orthorhombic ordered Mg2.5Zn0.5Sb2 (I212121) by HSE06 -> calculated minimum direct energy gap 1.50 eV
tetragonal Rb5O (P4/mbm) by optB86b-vdW -> heat of formation -0.54 eV per atom
rhombohedral CuBe4CoO6 (R-3m) by r2SCAN+U -> mean atomic volume 7.8 Å³ per atom
monoclinic ZnSiSe3 (Cm) by r2SCAN+rVV10 -> total magnetic moment per atom 0.00 μ_B/atom
trigonal InAsSe3 (P3m1) by r2SCAN+rVV10 -> total magnetic moment per atom 0.00 μ_B/atom
monoclinic In8Hf2O15 (C2/c) by r2SCAN -> mass density 7.70 g/cc, energy relative to the most stable decomposition products 136 meV per atom, cohesive energy 5.12 eV per atom, N(E_F) 0.11 per eV per atom
chalcopyrite In0.5Ga0.5P, carriers: holes by PBEsol, with HSE06's band energies -> acoustic-phonon share of the inverse hole mobility 1/μ_h (nearest 5%) 20 %, HSE06 valence-band density-of-states mass 0.79 m_e
orthorhombic ordered ScGe0.5Si0.5(110) slab (Amm2) by r2SCAN+rVV10 -> surface energy 1.38 J m⁻²
monoclinic Al3Te5(301) slab (P21/c) by r2SCAN -> surface energy 0.30 J m⁻²
triclinic PbSnC4N2H16I4Br2 (P1) by HSE06 with spin-orbit coupling -> bandgap calculated using HSE06 with SOC 1.45 eV, HSE06 spin-splitting energy ΔE at the VBM 43 meV, HSE06 linear spin-splitting constant α_VBM 0.96 eV Å, Rashba contribution to the spin texture at the valence band edge (HSE06) 64 %, single-axis spin fraction at the valence band edge in HSE06 87 %, overall weight of one spin axis in the VB-edge spin texture with the HSE06 hybrid functional 86 %
trigonal LiTi5C4O2 (P-3m1) by r2SCAN -> mass density 4.60 g/cc, energy relative to the most stable decomposition products -1 meV per atom, cohesive energy 6.73 eV per atom, N(E_F) 0.10 per eV per atom
orthorhombic TaW2Si6(131) slab (C222) by r2SCAN -> surface energy 2.03 J m⁻²